Simulation summary

[DFT (PBEsol)] hexagonal TaNbN2 (space group P-6m2): bulk modulus K = 350 GPa
[DFT (PBEsol)] cubic Cd3PbF8 (space group Pm-3m): bulk modulus K = 100 GPa
[PET-OMAD-S (machine-learned potential)] zinc-blende AlAs: bulk modulus K = 67 GPa [observed: bulk modulus = 78.1 GPa]
[DFT-LDA] L10 PdAu (space group P4/mmm): bulk modulus K = 208 GPa